At the harmonic transition-state theory on rev-vdW-DF2 level, the reaction Ru(C6H6)* → Ru(cyclo[CCHCHCHCHCH])* + H* on Ru(10-15) (remark: this method missed its lab check on barriers; the barrier may be too low, as DFT didn't follow the whole path) shows a log10(k1/s⁻¹), forward step, T = 200 °C of 5.5, a log10(k1/s⁻¹), forward step, T = 300 °C of 6.8, a log10(k1/s⁻¹), forward step, T = 400 °C of 7.7 and a log10 of the reverse reaction rate per site in s⁻¹ at unit coverages and 300 °C of 5.7.
At the harmonic transition-state theory on r²SCAN+rVV10//rev-vdW-DF2 level, CHNH2* dissociation into NH2* and CH* on Mo(321) (remark: the same calculation in rev-vdW-DF2 missed its lab check on barriers) shows a log10(k1/s⁻¹), forward step, T = 200 °C of 8.2, a log10(k1/s⁻¹), forward step, T = 300 °C of 9.1, a log10(k1/s⁻¹), forward step, T = 400 °C of 9.7 and a log10 of the reverse reaction rate per site in s⁻¹ at unit coverages and 300 °C of -8.1.